Simulation summary

Task: estimate the r²SCAN on HSE06 geometries result for a cobalt interstitial in monoclinic hafnium dioxide (charge +1, spin 1, about Ci symmetry, nucleus: Hf with 7 O at 2.08 to 2.26 Å and 1 Co at 2.48 Å, 2.48 Å from the atom with the most spin, mean of 2 alike).
Answer: net spin within the atom's Voronoi cell -0.023 electrons

Task: estimate the PBEsol on HSE06 geometries result for a carbon–silicon divacancy (V_C–V_Si) in 4H-carborundum [P63mc] (4H polytype, charge -3, spin 1/2, on the hexagonal site of C and the quasi-cubic site of Si, about Cs symmetry, nucleus: Si with 3 C at 1.90 to 1.95 Å, 3.06 Å from the atom with the most spin, mean of 2 alike).
Answer: net spin within the atom's Voronoi cell 0.097 electrons

Task: estimate the DD-PBE0 on HSE06 geometries result for the silver–hydrogen complex (Ag_Si–H_i) in Si (elemental silicon) (charge +1, spin 1/2, about C1 symmetry, nucleus: Si with 4 Si at 2.35 to 2.36 Å, 3.74 Å from the atom with the most spin).
Answer: net spin within the atom's Voronoi cell 0.030 electrons

Task: estimate the hybrid DFT (HSE06) result for the fluorine–tin complex (F_O–Sn_Si) in low quartz (silicon dioxide) (charge 0, spin 1/2, about C1 symmetry, nucleus: Sn with 3 O at 1.93 to 1.97 Å, part of the defect and with the most spin).
Answer: net spin within the atom's Voronoi cell 0.502 electrons, s contribution to the site's PAW-sphere spin magnetisation 0.320 electrons, integrated p spin density inside the atomic PAW sphere 0.145 electrons, Nd↑ − Nd↓ in the atom's PAW sphere 0.006 electrons and f-electron spin density integrated over the atomic PAW sphere 0.016 electrons

Task: estimate the r²SCAN on HSE06 geometries result for carbon replacing silicon in β-trisilicon tetranitride (charge -1, spin 1/2, about C1 symmetry, nucleus: Si with 4 N at 1.72 to 1.77 Å, 3.0 Å from the atom with the most spin) (remark: this charge is never the stable one).
Answer: net spin within the atom's Voronoi cell 0.024 electrons